## one Mn interstitial in FSG (SiOF) with 7% F, charge state +1, ground-state site in each structural model, averaged over models
r²SCAN results
remark: this method missed its lab check; the glass is a bond-switching model
nearest-neighbor distance of Mn: 2.30 Å